First-principles data

Q: What does GGA-PBEsol give for TaNb₃V₂C₆ in C2/m, monoclinic (uniaxially strained by +1.6% along [010], zero transverse strain)?
A: The average distance from each atom to its closest neighbor is 2.140 Å, the minimum distance from Nb to its nearest neighbors is 2.174 Å and the distance from Nb to its farthest first-shell neighbor is 2.263 Å.

Q: What does r2SCAN+D3(BJ) give for phosphorus pentafluoride in P6₃/mmc, hexagonal (shear strain of +2.25% between the [11̄00] and [0001] directions)?
A: The average distance from each atom to its closest neighbor is 1.557 Å, the minimum distance from P to its nearest neighbors is 1.537 Å and the distance from P to its farthest first-shell neighbor is 1.597 Å.

Task: estimate the GGA-PBE result for copper(I) sulfide in F4̄3m, cubic (using the Cu₂Se cell parameters).
Answer: average distance from each atom to its closest neighbor 2.519 Å and average of the 4 shortest interatomic distances from the S site 2.519 Å

Task: estimate the GGA-PBEsol result for a sheet of AlBr3.
Answer: average distance from each atom to its closest neighbor 2.498 Å, thickness between the outermost atoms 2.878 Å, lattice parameter a 6.330 Å and average of the 6 shortest interatomic distances from the Al site 2.498 Å

Q: What does GGA-PBEsol give for B20 cobalt monosilicide (using the CoGe cell parameters)?
A: The average distance from each atom to its closest neighbor is 2.349 Å and the average of the 13 shortest interatomic distances from the Si site is 2.627 Å.

Task: estimate the GGA-PBE result for In₈SeSTe₆ in Cmm2, orthorhombic (uniaxially strained by +3% along [001], zero transverse strain).
Answer: average distance from each atom to its closest neighbor 2.936 Å, minimum distance from Te to its nearest neighbors 2.853 Å and distance from Te to its farthest first-shell neighbor 2.871 Å

Q: What does r²SCAN give for CaHgGeSb2 in P-6m2 (-2.4% biaxial strain in the (0001) plane, other dimensions held)?
A: The average distance from each atom to its closest neighbor is 2.782 Å, the minimum distance from Hg to its nearest neighbors is 2.758 Å and the distance from Hg to its farthest first-shell neighbor is 2.776 Å.

Task: estimate the PBE+D3(BJ) result for TaNbS₂Te₂ in P6̄m2, hexagonal (under biaxial strain of +3% in the (0001) plane, other dimensions fixed).
Answer: average distance from each atom to its closest neighbor 2.654 Å, minimum distance from Te to its nearest neighbors 2.784 Å and distance from Te to its farthest first-shell neighbor 2.784 Å

Task: estimate the rev-vdW-DF2 result for SnMoS4 in P3m1 (on the lattice of SnMoSe4).
Answer: average distance from each atom to its closest neighbor 2.542 Å and average of the 3 shortest interatomic distances from the S site 2.542 Å

Task: estimate the GGA-PBE result for Ga2Al2Sb3As in R3m (+1% biaxial strain in the (11-20) plane, other dimensions held).
Answer: average distance from each atom to its closest neighbor 2.630 Å, minimum distance from Ga to its nearest neighbors 2.517 Å and distance from Ga to its farthest first-shell neighbor 2.703 Å

Task: estimate the GGA-PBE result for KNaCo₄Se₄ in C2/m, monoclinic (under biaxial strain of +1.5% in the (001) plane, other dimensions fixed).
Answer: average distance from each atom to its closest neighbor 2.548 Å, minimum distance from Co to its nearest neighbors 2.341 Å and distance from Co to its farthest first-shell neighbor 2.366 Å

Q: What does GGA-PBEsol give for SiGe₅N₈ in R3̄m, rhombohedral (shear strain of +4.5% between the [112̄0] and [11̄00] directions)?
A: The average distance from each atom to its closest neighbor is 1.913 Å, the minimum distance from Si to its nearest neighbors is 1.908 Å and the distance from Si to its farthest first-shell neighbor is 1.936 Å.

Q: What does GGA-PBEsol give for Nb₇V in P2/m, monoclinic (uniaxially strained by +2.4% along [010], zero transverse strain)?
A: The average distance from each atom to its closest neighbor is 2.775 Å, the minimum distance from Nb to its nearest neighbors is 2.764 Å and the distance from Nb to its farthest first-shell neighbor is 3.341 Å.

Q: What does rev-vdW-DF2 give for Sn₂Ga₂O₅ in P3̄m1, trigonal (using the Ge₂Ga₂O₅ cell parameters)?
A: The average distance from each atom to its closest neighbor is 2.157 Å and the average of the 6 shortest interatomic distances from the Sn site is 2.453 Å.

Q: What does PBE+D3(BJ) give for TiSSe in P3m1, trigonal (using the HfSSe cell parameters)?
A: The average distance from each atom to its closest neighbor is 2.508 Å and the average of the 6 shortest interatomic distances from the Ti site is 2.536 Å.

Task: estimate the PBE+D3(BJ) result for Hf₂ZrVSe₈ in P3̄m1, trigonal (using the Hf₂ZrVS₈ cell parameters).
Answer: average distance from each atom to its closest neighbor 2.591 Å and average of the 3 shortest interatomic distances from the Se site 2.591 Å

Q: What does r²SCAN give for Sr₂TiZrO₆ in P4/mmm, tetragonal (using the Ca₂TiZrO₆ cell parameters)?
A: The average distance from each atom to its closest neighbor is 2.127 Å and the average of the 12 shortest interatomic distances from the Sr site is 2.822 Å.

Q: What does PBE+D3(BJ) give for β-GaS in P63/mmc (+3% biaxial strain in the (0001) plane, other dimensions held)?
A: The average distance from each atom to its closest neighbor is 2.375 Å, the minimum distance from S to its nearest neighbors is 2.375 Å and the distance from S to its farthest first-shell neighbor is 2.375 Å.

Q: What does GGA-PBEsol give for Fe3Al in P63/mmc (at 12 GPa)?
A: The average distance from each atom to its closest neighbor is 2.435 Å and the shortest interatomic distance involving Fe is 2.412 Å.

Q: What does GGA-PBEsol give for lithium niobate in Pna2₁, orthorhombic (under biaxial strain of +2.4% in the (001) plane, other dimensions fixed)?
A: The average distance from each atom to its closest neighbor is 1.924 Å, the minimum distance from Li to its nearest neighbors is 2.017 Å and the distance from Li to its farthest first-shell neighbor is 2.705 Å.

Q: What does GGA-PBEsol give for MnFeSi in P6₃/mmc, hexagonal (using the MnFeGe cell parameters)?
A: The average distance from each atom to its closest neighbor is 2.389 Å and the average of the 11 shortest interatomic distances from the Si site is 2.536 Å.

Task: estimate the GGA-PBEsol result for CdMnSSe in Cm, monoclinic (shear strain of +3.6% between the [010] and [001] directions).
Answer: average distance from each atom to its closest neighbor 2.423 Å, minimum distance from Cd to its nearest neighbors 2.520 Å and distance from Cd to its farthest first-shell neighbor 2.637 Å

Q: What does GGA-PBEsol give for Zn₂NCl in P4̄m2, tetragonal (using the Mn₂NCl cell parameters)?
A: The average distance from each atom to its closest neighbor is 2.007 Å and the average of the 2 shortest interatomic distances from the Zn site is 1.866 Å.

Task: estimate the GGA-PBE result for Pd₆GeSi₂ in P6̄, hexagonal (under biaxial strain of +3% in the (0001) plane, other dimensions fixed).
Answer: average distance from each atom to its closest neighbor 2.520 Å, minimum distance from Pd to its nearest neighbors 2.487 Å and distance from Pd to its farthest first-shell neighbor 3.024 Å